Computed values

HSE06+D3 gives GaAsSe3 in Cmc21 a calculated smallest direct band-gap energy Eg,dir of 1.66 eV, a crystal density of 5.90 g/cm^3 and a signed distance to the hull of all other phases (positive above) of 58 meV atom⁻¹. HSEsol gives Zn3Al2Te6 in R3, rhombohedral a calculated smallest direct band-gap energy Eg,dir of 2.53 eV, a bandgap calculated with spin–orbit coupling (SOC) of 2.22 eV, a crystal density of 5.21 g/cm^3 and a signed distance to the hull of all other phases (positive above) of 20 meV atom⁻¹.